formula; space group; case; experiment; method; remark; electron affinity [eV]
MgSn2GeO4; Pm; sheet, 1 layer; -; PBEsol0; doubtful; 1.43
In3NP2; P3m1; (11-20) surface, 7.9 Å film; -; r2SCAN+D4; -; 4.43
bismuth selenochloride(001) surface; Pnma; film thickness 11.2 Å; -; PBEsol; -; 4.31
tetragonal germanium oxide(110) surface; -; film thickness 12.7 Å; -; HSE06@PBE; -; 6.35
Ge1 Sb2 Se1 Te3; R3m; freestanding sheet, layer count 2; -; r2SCAN+rVV10; doubtful: the smearing may have much effect on the result; 4.07
WSeS; -; sheet; -; LDA; doubtful; 3.90
Pb5 S3 Te2(11-20) surface; R-3m; film thickness 4.3 Å; -; LDA; -; 3.42
cubic gallium(III) phosphide(110) surface; -; film thickness 9.7 Å; electron affinity 3.45 eV (single crystal, (110) face, cleaved surface, approximate preliminary value, photoemission); WC; -; 4.31
Cr1 Ge1 Te3; -; substitutional Ga impurity at the Cr site in a sheet, 1-in-6 replacement; -; PBE; -; 4.69
KAlF4; I-4m2; (100) surface, 18.3 Å film; -; PBEsol; -; 2.60
HfSi4C5; I-4; (100) surface, 10.6 Å film; -; r2SCAN; -; 5.06
InGaSb2; P3m1; (11-20) surface, 4.5 Å film; -; HSEsol; -; 3.66
Mg1 O4 Sn3; -; freestanding sheet; -; LDA; doubtful; 3.11
GeSb2Se2Te2; R3m; sheet, 1 layer; -; LDA; doubtful; 5.11
Hf2 S2 Se1 Te1; -; freestanding sheet; -; RPBE; -; 5.02
Ga6 S2 Se3 Te1; Cm; freestanding sheet, layer count 3; -; LDA; doubtful; 4.68